Calculated properties

α-ferrous orthosilicate by r2SCAN+U (remark: without scattering by spins) => mean lattice thermal conductivity with one isotope of each element at 300 K by the Boltzmann equation in r2SCAN+U 4.10 W/(m K)
MgV3O7 (Pnma) by r2SCAN+U (remark: without scattering by spins) => mean lattice thermal conductivity with one isotope of each element at 300 K by the Boltzmann equation in r2SCAN+U 2.34 W/(m K)
Fe8MnO16Zn3 (R3m), temperature: 300 by r2SCAN+U (remark: without scattering by spins) => mean lattice thermal conductivity with one isotope of each element at 300 K by the Boltzmann equation in r2SCAN+U 18.11 W/(m K)